Within r2SCAN + T-matrix and Boltzmann transport, Ni on In's site in zinc-blende InAs in F-43m (neutral, 3 unpaired electrons, 1e20 defects/cm³) (remark: this method missed its lab check; leaves out scattering by the defect's spin or reorientation; the change in the bonds probably reaches beyond the atoms calculated; the host's gap nearly or wholly closes in this functional) is found to have a mode-averaged phonon scattering rate at 0.5 THz due solely to defect-induced mass disorder of 0.015 ns⁻¹, a mode-averaged phonon scattering rate at 1 THz due solely to defect-induced mass disorder of 0.35 ns⁻¹, a mode-averaged phonon scattering rate at 1.5 THz due solely to defect-induced mass disorder of 4.9 ns⁻¹ and a mode-averaged phonon scattering rate at 2 THz due solely to defect-induced mass disorder of 18 ns⁻¹.

Au_{Zn} in ZnInGaO₄ in R3m (ordered model, charge +1, no free-carrier scattering, 1e20 defects/cm³) was studied in r2SCAN + T-matrix and Boltzmann transport (remark: this method missed its lab check on dopants that give free carriers; the real, disordered material conducts heat much less well), where its mode-averaged phonon scattering rate at 1.5 THz due solely to defect-induced mass disorder equals 5.2 ns⁻¹.

Br_{O} in monoclinic Ga₂O₃ (threefold (two octahedral Ga neighbors) O site, charge +1, no free-carrier scattering, 1e20 defects/cm³) was studied in r2SCAN + T-matrix and Boltzmann transport (remark: this method missed its lab check on dopants that give free carriers), where its mode-averaged phonon scattering rate at 1.5 THz due solely to defect-induced mass disorder equals 0.40 ns⁻¹, its mode-averaged phonon scattering rate at 2 THz due solely to defect-induced mass disorder equals 1.7 ns⁻¹, its mode-averaged phonon scattering rate at 3 THz due solely to defect-induced mass disorder equals 22 ns⁻¹, its mode-averaged phonon scattering rate at 4 THz due solely to defect-induced mass disorder equals 27 ns⁻¹ and its mode-averaged phonon scattering rate at 6 THz due solely to defect-induced mass disorder equals 26 ns⁻¹.

Within r2SCAN + T-matrix and Boltzmann transport, B_{Hf} in baddeleyite-type HfO₂ (charge +3, B relaxed off the site, like an interstitial beside a vacancy, no free-carrier scattering, 1e20 defects/cm³) (remark: this method missed its lab check on dopants that give free carriers; the host's anharmonic force constants fit less well than usual) is found to have a mode-averaged phonon scattering rate at 1.5 THz due solely to defect-induced mass disorder of 0.87 ns⁻¹, a mode-averaged phonon scattering rate at 2 THz due solely to defect-induced mass disorder of 2.6 ns⁻¹, a mode-averaged phonon scattering rate at 3 THz due solely to defect-induced mass disorder of 14 ns⁻¹, a mode-averaged phonon scattering rate at 4 THz due solely to defect-induced mass disorder of 39 ns⁻¹, a mode-averaged phonon scattering rate at 6 THz due solely to defect-induced mass disorder of 53 ns⁻¹ and a mode-averaged phonon scattering rate at 8 THz due solely to defect-induced mass disorder of 16 ns⁻¹.

Au_{Ge} in zinc blende GeSi in F4̄3m (ordered model, charge +1, no free-carrier scattering, 1e20 defects/cm³) was studied in r2SCAN + T-matrix and Boltzmann transport (remark: this method missed its lab check on dopants that give free carriers; rough, as its electronic state depends on the k-points; the real, disordered material conducts heat much less well), where its mode-averaged phonon scattering rate at 0.5 THz due solely to defect-induced mass disorder equals 0.030 ns⁻¹, its mode-averaged phonon scattering rate at 1 THz due solely to defect-induced mass disorder equals 0.65 ns⁻¹, its mode-averaged phonon scattering rate at 1.5 THz due solely to defect-induced mass disorder equals 6.2 ns⁻¹, its mode-averaged phonon scattering rate at 2 THz due solely to defect-induced mass disorder equals 83 ns⁻¹, its mode-averaged phonon scattering rate at 3 THz due solely to defect-induced mass disorder equals 56 ns⁻¹ and its mode-averaged phonon scattering rate at 4 THz due solely to defect-induced mass disorder equals 38 ns⁻¹.

Within r2SCAN + T-matrix and Boltzmann transport, Al_{C} in 4H-SiC (4H polytype, hexagonal (h) C site, charge +4, 1 unpaired electron, Al relaxed off the site, like an interstitial beside a vacancy, no free-carrier scattering, 1e20 defects/cm³) (remark: this method missed its lab check on dopants that give free carriers; leaves out scattering by the defect's spin or reorientation; rough, as its electronic state depends on the k-points) is found to have a mode-averaged phonon scattering rate at 2 THz due solely to defect-induced mass disorder of 0.021 ns⁻¹, a mode-averaged phonon scattering rate at 3 THz due solely to defect-induced mass disorder of 0.11 ns⁻¹, a mode-averaged phonon scattering rate at 4 THz due solely to defect-induced mass disorder of 0.38 ns⁻¹, a mode-averaged phonon scattering rate at 6 THz due solely to defect-induced mass disorder of 2.5 ns⁻¹, a mode-averaged phonon scattering rate at 8 THz due solely to defect-induced mass disorder of 15 ns⁻¹ and a mode-averaged phonon scattering rate at 12 THz due solely to defect-induced mass disorder of 11 ns⁻¹.